{"formula": "dication [Cr(HO2)(H2O)5]²⁺ in water", "case": "octahedral, quartet, ligand bound by 1 O, protonated at O; ligand, in any protonation state: peroxide", "xc": "B3LYP-D4/C-PCM with 12 explicit outer waters", "Cr–O(ligand) distance (mean) [Å]": 1.908, "mean bond length ⟨Cr–Ow⟩ [Å]": 2.024, "number of H-bonds donated to outer-shell waters": 10, "number of solute–outer water hydrogen bonds with the solute as acceptor": 2}